First-principles data

r2SCAN+SOC predicts that a neutral missing W atom in rhombohedral Zr2WTi2C5 [R3m] (40-atom simulation cell, with respect to the elemental phases) (remark: doubtful: it includes the strain energy of another functional's geometry) has a formation energy of 4.31 eV. PET-OMat-S (machine-learned potential) gives a neutral missing Ni atom (next to 6 Cu, 2 Ni and 4 Sn) in orthorhombic Ni3Cu3Sn2 [Pmmm] (32-atom simulation cell, with respect to the elemental phases) a formation energy of 0.55 eV. HSE gives a neutral B interstitial defect in orthorhombic Hf5IrNi2 [Fmmm] (32-atom simulation cell, with respect to the elemental phases) (remark: doubtful: it includes the strain energy of another functional's geometry) a formation energy of 0.04 eV. r²SCAN gives neutral Al on the Ti site (site 2 of 3) in rhombohedral Ti5Al2N3 [R-3m] (40-atom simulation cell, with respect to the elemental phases) a formation energy of 2.05 eV. BEEF-vdW predicts that a neutral Si interstitial in hexagonal ScNi2Si [P6_3/mmc] (32-atom simulation cell, with respect to the elemental phases) (remark: doubtful: it includes the strain energy of another functional's geometry) has a formation energy of -0.05 eV. HSE predicts that a neutral missing N atom (site 3 of 6) in triclinic In7N6As [P1] (28-atom simulation cell, with respect to the elemental phases) (remark: doubtful: it includes the strain energy of another functional's geometry) has a formation energy of 1.47 eV. r²SCAN gives a neutral missing Au atom in tetragonal BaAuAgGe2 [I-4m2] (25-atom simulation cell, with respect to the elemental phases) a formation energy of 1.10 eV. r²SCAN predicts that a neutral O interstitial in triclinic W2CrTeO12 [P1] (32-atom simulation cell, with respect to the elemental phases) has a formation energy of 1.94 eV.